DFT results

AlAs (F-43m) at a substitutional Se doping level of 3.4×10²⁰ cm⁻³ (As-site dopant fraction x = 1.56%), periodic array of neutral dopants, at the undoped r2SCAN lattice, no spin-orbit coupling | TASK on r2SCAN geometries (remark: not checked against measurements) | Fermi level above the conduction band edge (undoped host with as many electrons in jellium): 0.233 eV
bulk GaN (P63mc) in which zirconium occupies 2.78% of the gallium positions (impurity density 1.2×10²¹ cm⁻³), periodic array of neutral dopants, at the undoped r2SCAN lattice, no spin-orbit coupling | LAK on r2SCAN geometries (remark: not checked against measurements) | Fermi level above the conduction band edge (undoped host with as many electrons in jellium): 1.304 eV